Simulation summary

* thorium dicarbide(110) surface in I4/mmm, no. 139: r²SCAN+rVV10 surface energy per unit area 1.18 J m⁻²
* Sr2CuGeSi2 in Fmmm, no. 69: PBEsol formation energy -0.54 eV per atom